{"compound": "AbA CaC AcA configuration of a MoS₂/WS₂/MoS₂ heterostack (bottom → top)", "system": "sites lettered from the bottom, anions in capitals, strained to a common lattice", "method": "optB86b-vdW", "remark": "not checked against measurements", "VBM energy with the top-side vacuum level set to zero [eV]": -5.474, "CBM energy referenced to the top-surface vacuum level [eV]": -4.364}
{"compound": "ZrIn₂", "space_group": "No. 141", "system": "r2SCAN structure", "method": "LAK", "ballistic-limit conductance per cross-sectional area, current crossing the (001) plane [×10¹⁵ S/m²]": 0.250, "ballistic-limit conductance per cross-sectional area, current crossing the (100) plane [×10¹⁵ S/m²]": 0.324, "ballistic-limit conductance per cross-sectional area, current crossing the (110) plane [×10¹⁵ S/m²]": 0.328, "ballistic-limit conductance per cross-sectional area, current crossing the (101) plane [×10¹⁵ S/m²]": 0.322, "ballistic-limit conductance per cross-sectional area, current crossing the (111) plane [×10¹⁵ S/m²]": 0.327}
{"compound": "bare (0001) face of ruthenium", "system": "reaction Hf(OiPr)4 → C12H27HfO4* + H* (by C-H scission; Hf(OiPr)4 = tetraisopropoxohafnium) at a full inhibitor layer of aniline (bound by aniline → C6H6N* + ½ H2; 1.9 per nm²), 1.57 nm² cell, gas at 10 Pa", "method": "transition-state theory on rev-vdW-DF2//r2SCAN+rVV10", "remark": "not checked against measurements; an unconfirmed saddle; assumes that the H is carried off; with estimated vibrations", "log₁₀ of the net reaction rate per surface site (s⁻¹) at 150 °C, side reactions ignored": 2.0, "log₁₀ of the net reaction rate per surface site (s⁻¹) at 250 °C, side reactions ignored": 3.0, "log₁₀ of the net reaction rate per surface site (s⁻¹) at 350 °C, side reactions ignored": 1.9}
{"compound": "low-density amorphous InGaZnO₄ (4.75 g/cm³)", "system": "O atom (bonded to 2 In and 1 Ga; 3.97 Å from the defect) at interstitial H (charge -1; as a hydroxyl; nearest metals Zn at 2.4 Å, In at 2.7 Å, Ga at 3.0 Å, Zn at 3.4 Å and Zn at 4.0 Å)", "method": "r2SCAN", "remark": "such values missed their lab check; a learned potential made the glass; metals trap two of the electrons, and in HSE06 such forms are almost never as stable as charge +1; includes a lasting rearrangement of the glass", "C_Q (e²qQ/h) of ¹⁷O [MHz]": 3.89, "η (EFG)": 0.35}
{"compound": "a-HfO₂/a-SiO₂ stack (model 2)", "system": "Si atom (bonded to 4 O at 1.59 to 1.61 Å; 6.1 Å into the amorphous SiO2 from the interface) in a stack", "method": "HSE06", "remark": "one small model of the interface", "q_IAO(Si) in the ground state [e]": 1.85}
{"compound": "perovskite cell of 8 CaTiO₃ units with 6 of its titanium atoms replaced by hafnium", "system": "one quasi-random cell, stress-free", "method": "LDA", "remark": "not checked against measurements", "energy with respect to 0.25 CaTiO₃ + 0.75 CaHfO₃ in their perovskite phases [meV per formula unit]": 55.8}
{"compound": "bilayer of WSSe (S-W-Se from the bottom) in AbA BaB stacking", "system": "sites lettered from the bottom, anions in capitals", "method": "LDA", "remark": "not checked against measurements", "VBM energy with the top-side vacuum level set to zero [eV]": -4.618, "CBM energy referenced to the top-surface vacuum level [eV]": -3.590}
{"compound": "B on Si's site with added H near the interface of HfO2/SiO2 on Si0.75Ge0.25(001) strained to Si", "system": "3.1 Å into the Si0.75Ge0.25 from interface 1, the upper (001) face of Si0.75Ge0.25 against SiO2", "method": "TASK", "remark": "one site in one model; shallow levels aren't counted", "stable charge state for E_F from E_V to E_C in Si₀.₇₅Ge₀.₂₅ [e]": 0.00}
{"compound": "reaction ZrHCl₃(g) → ZrHCl₂(g) + Cl(g)", "method": "ωB97M-V//ωB97X-D3(BJ)", "remark": "not checked against measurements", "bond cleavage energy at 0 K [eV]": 5.06}
{"compound": "single bromine solute atom on a substitutional site 0.7 Å below the (111) surface of molybdenum", "system": "Br relaxes off the site", "method": "RPBE on rescaled rev-vdW-DF2 geometries", "remark": "the same calculation in rev-vdW-DF2 missed its lab check on pure metals", "substitutional formation energy E_f (μ_Br from gaseous HBr minus 1/2 H₂, μ_Mo from bulk solid Mo) [eV]": -0.66, "ΔE_seg (this site minus the equivalent site at 5.2 Å depth) [eV]": -5.16}
{"compound": "h-BN", "space_group": "P6_3/mmc, hexagonal", "system": "zinc replacing boron", "method": "DD-RSH-CAM", "remark": "this method missed its lab check on levels", "zero-phonon line for electron capture in charge state 0 [eV]": 4.15, "relaxation energy for electron capture in charge state 0 [eV]": 0.70, "avg. phonon energy (e⁻ capture at q = 0) [meV]": 130, "lower limit on the Huang–Rhys factor for electron capture by a center of charge 0": 5.4, "classical energy barrier to non-radiative electron capture by the defect in charge state 0 [eV]": 4.23, "peak photon energy emitted if electron capture by the 0 charge state is radiative [eV]": 3.45}
{"compound": "P-substituted SnO₂ (P42/mnm, Sn-site dopant fraction x = 6.25%, N_P = 1.7×10²¹ cm⁻³)", "system": "periodic array of neutral dopants, at the undoped r2SCAN lattice, no spin-orbit coupling", "method": "r2SCAN", "remark": "the same calculation in HSE06 missed its lab check", "electron Drude effective mass [mₑ]": 0.455, "unscreened plasma energy ħω_p [eV]": 2.29}